crystal  space group  functional  remark  magnetization M [Bohr magnetons per atom]
NH4FeMo2O8  Pnma  r²SCAN+U  -  0.0
Pd9Pb  Cmmm  r2SCAN meta-GGA  the magnetic order is undecided  0.0
dinickel silicide  P-62m  r2SCAN meta-GGA  -  0.0
BiSc3O6  R-3  r²SCAN+rVV10  -  0.0
NbV2C  Cmcm  r2SCAN meta-GGA  -  0.0
FrMoO3F  P4_1  r²SCAN+rVV10  -  0.0
MgAlNbWN4  Pmma  r2SCAN meta-GGA  -  0.0
GaTi2SiN5  I4_1/amd  r2SCAN meta-GGA  -  0.0